[r2SCANh] orthorhombic lanthanum yttrium oxide: net magnetization = 0.0 μB per atom
[r2SCAN] MnCoGe₄ (I4/m, no. 87): E_f = 0.0 eV/atom
[r2SCAN] Ba₂Ir₃O₈ (C2/m, no. 12): maximum on-site magnetic moment = 0.29 μB, saturation magnetisation μ_0M_s = 0.00 T
[PBEsol] Sc₃SbSe₂ (C2/c, no. 15), wavelength: 633, thickness: 10: spectrally averaged (400–700 nm) volume-normalised absorption of a small nanosphere in water = 16.4 μm² per μm³, spectrally averaged (700–1350 nm) volume-normalised absorption of a small nanosphere in water = 12.9 μm² per μm³, average interband ε_2 from 800 to 2500 nm = 9.5
[r2SCAN] HfVIr (Cmcm): incompressibility = 226 GPa
[r2SCAN] (21̄1̄3) Li₂ZrTeO₆ surface (R3, no. 146): specific surface energy = 1.4 J/m^2
[r2SCAN] hcp Ru (P63/mmc), (10-11) surface: specific surface energy = 3.2 J/m^2
[PET-MAD, anharmonic (SCPH), on a structure that the potential relaxed and DFT didn't] Zr₄Rh₇Si₆ (Im3̄m, no. 229), temperature: 300: lowest static mode wavenumber in the superlattice at room temperature from SCPH using a machine-learned force field = 61 cm^-1, SCPH static frequency of the lowest cell-doubling phonon at room temperature with an MLIP = 63 cm^-1, σ^A (300 K, SCPH, MLIP, incl. zero-point motion) = 0.18, SCPH phonon free energy at room temperature using a machine learning interatomic potential = -1.6 meV/atom, lowest temperature of dynamical stability from SCPH with an MLIP = 0.0 K, anharmonicity measure σ^A at room temperature without zero-point motion (SCPH, machine-learned potential) = 0.17
[r2SCAN] Mg₅FeRh₆ (Immm, no. 71): maximum on-site magnetic moment = 3.45 μB, saturation magnetisation μ_0M_s = 0.00 T, absolute DOS spin polarization at E_F = 0.00 %, FM stabilisation energy against the most favourable competing order = -48 meV per magnetic atom
[HSE06 with independent particles, at long wavelengths] Tl2Mn3F8 (C2/m): static birefringence Δn (HSE06, IPA) = 0.014, long-wavelength refractive index (HSE06-IPA) = 1.60
[r2SCAN] CaLaFeTaO6 (Pc) (remark: without scattering by spins): κ_ph,a (300 K, r2SCAN BTE) = 2.91 W/(m K), κ_ph(300 K) parallel to b from the Peierls–Boltzmann equation at the r²SCAN level = 2.35 W/(m K), c-axis lattice thermal conductivity at room temperature from the Boltzmann transport equation with r2SCAN = 2.80 W/(m K), direction-averaged phonon thermal conductivity of the isotopically pure crystal at room temperature from the Boltzmann transport equation with r2SCAN = 2.78 W/(m K), maximum directional lattice thermal conductivity at room temperature from the Boltzmann transport equation with r2SCAN = 3.24 W/(m K)
[r2SCAN, harmonic] ScHf₃N₄ (Cmmm, no. 65), element: Sc: lowest Γ-point optical phonon frequency (r2SCAN, negative if imaginary) = 120 cm^-1, maximum Γ-point phonon frequency ω_max (r²SCAN, no non-analytic term correction) = 540 cm^-1, minimum r2SCAN phonon frequency at cell-doubling zone-boundary points (negative if imaginary) = 96 cm^-1, largest imaginary phonon frequency (r2SCAN, given as negative, 0 if none) = 0 cm^-1, maximum phonon frequency (r2SCAN) = 540 cm^-1, r²SCAN mean phonon frequency = 336 cm^-1